With r2SCAN+rVV10, we obtain for interstitial O at the coincidence interface of Si-terminated CoSi2(111) with two sheets of graphene (most stable site, one solute atom per 1.10 nm², matched at 3:7 surface cells, rotated by 10.9°, graphene strained by 0.1% and 0.1%) (remark: an idealized interface, with no sites tried inside the graphene) a shortest O-Si distance from the solute of 1.61 Å, a shortest O-Co distance from the solute of 1.91 Å, a Bader charge of the O solute of -1.40 e and a Voronoi volume of the O solute of 15.9 Å³. Calculations on C11b-WSi2 (114)[1-10] STGB with interstitial O (most stable site, solute coverage of 1 atom per 0.82 nm²) with DFT (r2SCAN) yield a shortest O-Si distance from the solute of 1.65 Å, a Bader charge of the O solute of -1.70 e and a Voronoi volume of the O solute of 10.5 Å³.